Formula & Symmetry & Case & Method & Remark & Surface energy [J/m2] \\
\hline
WN2 & P6422 & (10-11) surface, 15.8 Å film & rev-vdW-DF2 & doubtful: it includes the strain energy of another functional's geometry & 1.68 \\